Simulation summary

At the MACE-MPA-0 (machine-learned potential) level, zirconium at the scandium position (Zr_Sc) in Mg2Sc3Pd3 (P63/mcm) (1/12 substitution) shows a substitution energy of 0.5 eV.

According to r²SCAN+D3(BJ), a two-dimensional crystal of Sn5S8Se2 (C2/m) (1-layer) has a hole mass (harmonic mean over directions) of 0.422 m_e.